compound	space group	system	functional	remark	result
SrCu2As2	I4/mmm	r2SCAN-relaxed structure	DFT-HSE06	-	ballistic-limit conductance per cross-sectional area, current crossing the (001) plane 0.264 ×10¹⁵ S/m²; ballistic-limit conductance per cross-sectional area, current crossing the (100) plane 0.336 ×10¹⁵ S/m²; ballistic-limit conductance per cross-sectional area, current crossing the (110) plane 0.341 ×10¹⁵ S/m²; ballistic-limit conductance per cross-sectional area, current crossing the (101) plane 0.326 ×10¹⁵ S/m²; ballistic-limit conductance per cross-sectional area, current crossing the (111) plane 0.337 ×10¹⁵ S/m²
Hf5Si3	P6_3/mcm	r2SCAN-relaxed structure	DFT-HSE06	-	ballistic-limit conductance per cross-sectional area, current crossing the (0001) plane 0.360 ×10¹⁵ S/m²; ballistic-limit conductance per cross-sectional area, current crossing the (10-10) plane 0.244 ×10¹⁵ S/m²; ballistic-limit conductance per cross-sectional area, current crossing the (11-20) plane 0.243 ×10¹⁵ S/m²; ballistic-limit conductance per cross-sectional area, current crossing the (10-11) plane 0.339 ×10¹⁵ S/m²
SrAg2Si2	I4/mmm	r2SCAN-relaxed structure	DFT-HSE06	-	ballistic-limit conductance per cross-sectional area, current crossing the (001) plane 0.534 ×10¹⁵ S/m²; ballistic-limit conductance per cross-sectional area, current crossing the (100) plane 0.451 ×10¹⁵ S/m²; ballistic-limit conductance per cross-sectional area, current crossing the (110) plane 0.450 ×10¹⁵ S/m²; ballistic-limit conductance per cross-sectional area, current crossing the (101) plane 0.466 ×10¹⁵ S/m²; ballistic-limit conductance per cross-sectional area, current crossing the (111) plane 0.455 ×10¹⁵ S/m²
Heusler LuNi2Sn	Fm-3m	r2SCAN structure	DFT-r2SCAN	-	ballistic-limit conductance per cross-sectional area, current crossing the (001) plane 0.532 ×10¹⁵ S/m²; ballistic-limit conductance per cross-sectional area, current crossing the (110) plane 0.585 ×10¹⁵ S/m²; ballistic-limit conductance per cross-sectional area, current crossing the (111) plane 0.609 ×10¹⁵ S/m²
ThSi2-type barium digermanide	-	r2SCAN-relaxed structure	LAK	-	ballistic-limit conductance per cross-sectional area, current crossing the (001) plane 0.182 ×10¹⁵ S/m²; ballistic-limit conductance per cross-sectional area, current crossing the (100) plane 0.247 ×10¹⁵ S/m²; ballistic-limit conductance per cross-sectional area, current crossing the (110) plane 0.261 ×10¹⁵ S/m²; ballistic-limit conductance per cross-sectional area, current crossing the (101) plane 0.244 ×10¹⁵ S/m²; ballistic-limit conductance per cross-sectional area, current crossing the (111) plane 0.259 ×10¹⁵ S/m²
Ni5Ga3	Cmmm	axes labelled so that a is shorter than b	DFT-HSE06	not checked against measurements; this method has a lower state, which isn't used	ballistic-limit conductance per cross-sectional area, current crossing the (001) plane 0.552 ×10¹⁵ S/m²; ballistic-limit conductance per cross-sectional area, current crossing the (100) plane 0.667 ×10¹⁵ S/m²; ballistic-limit conductance per cross-sectional area, current crossing the (010) plane 0.485 ×10¹⁵ S/m²; ballistic-limit conductance per cross-sectional area, current crossing the (110) plane 0.586 ×10¹⁵ S/m²; ballistic-limit conductance per cross-sectional area, current crossing the (101) plane 0.578 ×10¹⁵ S/m²; ballistic-limit conductance per cross-sectional area, current crossing the (011) plane 0.558 ×10¹⁵ S/m²
lanthanum hexaboride	Pm-3m	r2SCAN-relaxed structure	r²SCAN+SOC	-	ballistic-limit conductance per cross-sectional area, current crossing the (001) plane 0.475 ×10¹⁵ S/m²; ballistic-limit conductance per cross-sectional area, current crossing the (110) plane 0.441 ×10¹⁵ S/m²; ballistic-limit conductance per cross-sectional area, current crossing the (111) plane 0.451 ×10¹⁵ S/m²
B2 ruthenium monosilicide	-	-	r²SCAN+SOC	not checked against measurements	ballistic-limit conductance per cross-sectional area, current crossing the (001) plane 0.417 ×10¹⁵ S/m²; ballistic-limit conductance per cross-sectional area, current crossing the (110) plane 0.408 ×10¹⁵ S/m²; ballistic-limit conductance per cross-sectional area, current crossing the (111) plane 0.412 ×10¹⁵ S/m²; average Sharvin conductance per unit area over all plane orientations 0.411 ×10¹⁵ S/m²
CeCo4B4-type YRh4B4	-	r2SCAN-relaxed structure	DFT-PBEsol	-	ballistic-limit conductance per cross-sectional area, current crossing the (001) plane 0.416 ×10¹⁵ S/m²; ballistic-limit conductance per cross-sectional area, current crossing the (100) plane 0.586 ×10¹⁵ S/m²; ballistic-limit conductance per cross-sectional area, current crossing the (110) plane 0.555 ×10¹⁵ S/m²; ballistic-limit conductance per cross-sectional area, current crossing the (101) plane 0.573 ×10¹⁵ S/m²; ballistic-limit conductance per cross-sectional area, current crossing the (111) plane 0.565 ×10¹⁵ S/m²
ScPtP	Pnma	r2SCAN cell and atomic positions, with c > a > b	r²SCAN+SOC	its Fermi surface is small, so slight doping could change this greatly	ballistic-limit conductance per cross-sectional area, current crossing the (001) plane 0.0396 ×10¹⁵ S/m²; ballistic-limit conductance per cross-sectional area, current crossing the (100) plane 0.0397 ×10¹⁵ S/m²; ballistic-limit conductance per cross-sectional area, current crossing the (010) plane 0.0463 ×10¹⁵ S/m²; ballistic-limit conductance per cross-sectional area, current crossing the (110) plane 0.0451 ×10¹⁵ S/m²; ballistic-limit conductance per cross-sectional area, current crossing the (101) plane 0.0379 ×10¹⁵ S/m²; ballistic-limit conductance per cross-sectional area, current crossing the (011) plane 0.0451 ×10¹⁵ S/m²
OsAl	Pm-3m	-	DFT-r2SCAN	not checked against measurements	ballistic-limit conductance per cross-sectional area, current crossing the (001) plane 1.26 ×10¹⁵ S/m²; ballistic-limit conductance per cross-sectional area, current crossing the (110) plane 1.36 ×10¹⁵ S/m²; ballistic-limit conductance per cross-sectional area, current crossing the (111) plane 1.38 ×10¹⁵ S/m²; average Sharvin conductance per unit area over all plane orientations 1.34 ×10¹⁵ S/m²
LaNi4Si	Cmmm	relaxed using the r2SCAN functional, c the shortest axis and b the longest	r²SCAN+SOC	-	ballistic-limit conductance per cross-sectional area, current crossing the (001) plane 0.595 ×10¹⁵ S/m²; ballistic-limit conductance per cross-sectional area, current crossing the (100) plane 0.488 ×10¹⁵ S/m²; ballistic-limit conductance per cross-sectional area, current crossing the (010) plane 0.664 ×10¹⁵ S/m²; ballistic-limit conductance per cross-sectional area, current crossing the (110) plane 0.551 ×10¹⁵ S/m²; ballistic-limit conductance per cross-sectional area, current crossing the (101) plane 0.556 ×10¹⁵ S/m²; ballistic-limit conductance per cross-sectional area, current crossing the (011) plane 0.633 ×10¹⁵ S/m²